{"formula": "NbTaN", "sg": "#156", "xc": "LDA", "density of states within about 0.2 eV of the Fermi level [states/eV per atom]": 0.374, "mean Fermi velocity [10⁵ m/s]": 6.473}
{"formula": "D022 niobium trialuminide", "sg": "#139", "case": "+1.2% strain applied along the [001] axis", "xc": "SevenNet-0 (machine-learned potential)", "remark": "without LO-TO splitting", "top optical phonon [cm⁻¹]": 316}
{"formula": "Ti3NiSi4", "sg": "Pm", "case": "-0.75% uniaxial strain along [001]", "xc": "MACE-MPA-0 (machine-learned potential)", "energy relative to the unstrained cell [meV/atom]": 0.236, "uniaxial stress, positive in tension [GPa]": -0.713}
{"formula": "RhCuAl2", "sg": "Fm-3m", "xc": "LDA (VWN)", "density of states within about 0.2 eV of the Fermi level [states/eV per atom]": 0.360, "mean Fermi velocity [10⁵ m/s]": 8.434}